Calculated properties

MgIn3 (Pm-3m, No. 221)
functional: r2SCAN
small-sphere absorption in water over the 400–700 nm range: 3.6 μm²/μm³
small-sphere absorption in water over the 700–1350 nm range: 0.84 μm²/μm³

Sc6TeSe5 (C2/m)
functional: r2SCAN
small-sphere absorption in water over the 400–700 nm range: 31 μm²/μm³
small-sphere absorption in water over the 700–1350 nm range: 11 μm²/μm³

Ba2ZnGa3 (Fmmm, No. 69)
functional: r2SCAN
small-sphere absorption in water over the 400–700 nm range: 21 μm²/μm³
small-sphere absorption in water over the 700–1350 nm range: 6.2 μm²/μm³

Ni6AlAs (P4/mmm, No. 123)
functional: r2SCAN
small-sphere absorption in water over the 400–700 nm range: 17 μm²/μm³
small-sphere absorption in water over the 700–1350 nm range: 2.4 μm²/μm³